compound & system & functional & remark & quadrupole coupling C_Q of ¹⁷O [MHz] \\
\hline
amorphous InGaZnO4 (cooled at 270 K/ps) & O atom (bonded to 1 In, 1 Ga and 2 Zn; 2.62 Å from the defect) at an O vacancy holding one H (charge +1; as H on metal; the missing O was bonded to 1 In and 2 Zn; nearest metals Zn at 1.8 Å, In at 2.2 Å, Zn at 2.3 Å, In at 2.8 Å and Ga at 3.1 Å) & HSE06 on r2SCAN geometries & such values missed their lab check; a learned potential made the glass; includes a lasting rearrangement of the glass; the sign means little, as η is near 1 & -3.42 \\